When GaRuSr2 [R3m, #160] is calculated with r2SCAN, the lowest optical-branch frequency at the BZ center (negative for an imaginary mode) is 71.31 cm-1.

We ran PET-OMAD-S (machine-learned potential) on HgSnAs2 [I-42d] and found that its volume per atom is 28.1 Å³ per atom.

When ordered GaTe0.5Se0.5 [R3m, #160] is calculated with PBEsol+D3 (remark: doubtful: the gap is so narrow that the bands may be inverted), the electron effective mass m* is 0.07 m0.

We ran HSE06 on Mn3Al2Hf [P4/mmm, #123] (remark: without LO-TO splitting) and found that its top zone-centre optical mode is 272 cm-1.

When ScCuOSe [P4/nmm] is calculated with r2SCAN (remark: without LO-TO splitting), the top zone-centre optical mode is 568 cm-1.

When GaAu2BaGe [I-4m2, #119] ((110) in-plane biaxial strain of -0.75%) is calculated with PBEsol, the volume per atom is 22.3 Å³ per atom.

We ran HSE06 on Ga2ZnS2Te2 [P1, #1] and found that its calculated bandgap energy is 2.30 eV.

When Sc6CuP2 [P-62m] is calculated with optB88-vdW, the average DOS within approximately ±0.2 eV of the Fermi level is 1.439 states/eV per atom and the maximum atom-resolved spin moment is 0.000 μB.

We ran LDA on Au5Pt [Cmmm, #65] ((100) in-plane biaxial strain of -3.6%) and found that its average DOS within approximately ±0.2 eV of the Fermi level is 0.277 states/eV per atom.

We ran r2SCAN on Zn2Mg2S3Se [Pm, #6] (under uniaxial strain of -0.8% in the [010] direction) (remark: without LO-TO splitting) and found that its top zone-centre optical mode is 356 cm-1.

When NiPt2Ta [I4/mmm, #139] is calculated with HSE06, the average DOS within approximately ±0.2 eV of the Fermi level is 0.308 states/eV per atom and the ⟨vF⟩ is 6.676 10⁵ m/s.

We ran PBEsol on Al2BiSbO8 [Cmmm] and found that its lowest optical-branch frequency at the BZ center (negative for an imaginary mode) is 99.58 cm-1.

When VTaCu6Se8 [P-4m2, #115] is calculated with r2SCAN (remark: without LO-TO splitting), the top zone-centre optical mode is 353 cm-1.

We ran HSE06 on MoPt2-type Ni2V ((010) in-plane biaxial strain of -1.6%) and found that its average DOS within approximately ±0.2 eV of the Fermi level is 0.578 states/eV per atom, its ⟨vF⟩ is 5.221 10⁵ m/s, its strain energy is 4.339 meV atom⁻¹ and its mean in-plane stress (negative in compression) is -3.998 GPa.

We ran optB88-vdW on Zn7CdSe2Te6 [Pmm2, #25] ((010) in-plane biaxial strain of -0.8%) and found that its calculated bandgap energy is 0.97 eV.

When SrPdIrGe2 [I-4m2] is calculated with HSE06, the average DOS within approximately ±0.2 eV of the Fermi level is 0.476 states/eV per atom.

We ran LDA on SnPbInI7 [Cm] and found that its formation energy per atom is -0.87 eV/atom.

We ran PET-MAD-S 1.6+D3(BJ) (machine-learned potential) on Cd5ZnS4Te2 [Cm] and found that its formation energy per atom is -0.74 eV/atom.

We ran PBEsol on Ru2Si [Fm-3m, #225] (P = 12 GPa) and found that its average DOS within approximately ±0.2 eV of the Fermi level is 1.021 states/eV per atom and its ⟨vF⟩ is 5.298 10⁵ m/s.

When fct PtCo (under uniaxial strain of -2.4% in the [110] direction) is calculated with BEEF-vdW, the lowest optical-branch frequency at the BZ center (negative for an imaginary mode) is 136.8 cm-1.

When V2MoC2 [R-3m, #166] is calculated with AM05, the volume per atom is 10.5 Å³ per atom.

We ran PBEsol on Ga3In3As2Sb4 [Pmm2, #25] and found that its formation energy per atom is -0.11 eV/atom.

We ran r2SCAN on CuRh2Nb [P4/mmm, #123] (remark: without LO-TO splitting) and found that its top zone-centre optical mode is 228 cm-1.

We ran PBEsol on InHgBr [F-43m, #216] (remark: doubtful: the gap is so narrow that the bands may be inverted) and found that its reciprocal of the direction-averaged inverse hole effective mass is 0.151 m0.